DFT results

Formula	Case	Functional	Remark	Result
amorphous InGaZnO4 with 6.9 OH per nm²	reaction O-H* + SnMe4 → O-SnMe3* + CH4 (first ligand exchange), 1.16 nm² cell	rev-vdW-DF2//r2SCAN+rVV10	not checked against measurements; one patch of a glass that a learned potential made	binding energy of the reactant to the surface (negative if bound) -0.59 eV; reaction energy from separated reactants to separated products -1.25 eV; reaction energy from isolated reactants to adsorbed products (before desorption) -1.24 eV; ΔE_des (gaseous product) -0.01 eV
stepped 4H-SiC(0001) surface with bilayer steps, H-terminated except at the reaction site	reaction C2H2(g) → C2H2* (addition to dangling bonds; one C atom bonds to each site) at an atom of a step's edge and a top atom bonded to it (bare C and bare Si), 2.62 nm² cell	rev-vdW-DF2//r2SCAN+rVV10	not checked against measurements	E_ads of the unreacted molecule (negative = bound) -0.54 eV; ΔE_rxn from the separated reactants to the product -2.86 eV
(0001) face of beta-Si3N4 carrying 6.0 NH2 and 6.0 NH groups per square nanometer	etch step (*N)2(*NH)Si(OH) + HCOOH(g) → (*N)(*NH)Si(OCHO)(OH) + *NH (HCOOH breaking the Si-N back bond (to *N)), 1.50 nm² cell	r2SCAN+rVV10	not checked against measurements	adsorption energy ΔE_ads of the unreacted species (more negative = more strongly bound) -0.75 eV; reaction energy ΔEr (product relative to isolated reactants) 1.01 eV; energy of reaction from isolated reactants to product at the most favorable site sampled 0.20 eV
O(2×1)/W(110) (θ = 0.50 ML, threefold hollow)	reaction HfCl4 → HfCl3* + Cl* (dissociative adsorption), 1.13 nm² cell	r2SCAN+rVV10	not checked against measurements	E_ads of the unreacted molecule (negative = bound) -2.17 eV; ΔE_rxn from the separated reactants to the product -2.35 eV; reaction energy for the lowest-energy site found, from separated reactants to product -2.55 eV
otherwise hydrogen-terminated silicon (001)-(2×1) with one gallium atom in the nearest equivalent top site not bonded to the reaction site	reaction SiHCl3(g) → SiHCl2* + Cl* (dissociative adsorption) at the two atoms of one dimer (bare Si and bare Si), no H on Ga, 2.36 nm² cell	HSE06-D3(BJ)//r2SCAN+rVV10	not checked against measurements	E_ads of the unreacted molecule (negative = bound) -0.64 eV; ΔE_rxn from the separated reactants to the product -2.65 eV
clean Si(001) 2×1	reaction C2H4(g) → C2H4* (addition to dangling bonds; one C atom bonds to each site) at neighbouring atoms of two dimers in one row (bare Ge and bare Ge), 2.36 nm² cell	RPBE//r2SCAN+rVV10	not checked against measurements	E_ads of the unreacted molecule (negative = bound) -0.06 eV
hydroxylated monoclinic HfO2(-111) with terminal OH, bridging OH and H2O densities of 2.3, 2.3 and 2.3 nm⁻², respectively	etch step HF(g) → F (on 1 Hf) + H (on 1 O) (HF splitting its H-F bond, starting over Hf and O), 1.31 nm² cell	HSE06-D3(BJ)//r2SCAN+rVV10	not checked against measurements	adsorption energy E_ads prior to reaction, with negative values for exothermic adsorption -0.74 eV; ΔE from the separated reactants to the product -1.54 eV; reaction energy ΔE for the same dissociation step (most stable product found relative to the isolated reactants, possibly bonded differently than in the equation) -1.60 eV
amorphous SiO2 slab with an areal density of 4.1 OH per nm²	etch step (*O)SiF3 + HF(g) → *OH + SiF4(g) (HF breaking the last Si-O back bond, with a neighbouring group of the surface as the proton's relay; once the site has reacted with 2 HF), at a site where one Si atom starts bonded to F at 1.56, F at 1.57, F at 1.57, O at 1.60 Å, 1.45 nm² cell	r2SCAN+rVV10	not checked against measurements; one patch of a glass that a learned potential made; one site of one small amorphous model; the surface is metastable, as it has a lower form	adsorption energy E_ads prior to reaction, with negative values for exothermic adsorption -0.65 eV; reaction energy from the separated reactants to the separated products -0.21 eV; reaction energy from the separated reactants to the adsorbed products, before desorption -0.56 eV; E_des(product) 0.35 eV